Calculated properties

Formula & Space group & Functional & Modulus of elasticity in shear [GPa] & Young's modulus [GPa] \\
\hline
NiGeAs & Pmn21 & r2SCAN & 74 & 185 \\
Sc$_{2}$N & P$\bar{3}$m1, trigonal & r2SCAN & 52 & 134 \\
Ca$_{7}$Rh$_{20}$B$_{14}$ & Fmmm, orthorhombic & r2SCAN & 104 & 265 \\
Mn2Ge & P63/mmc & r2SCAN & 45 & 115 \\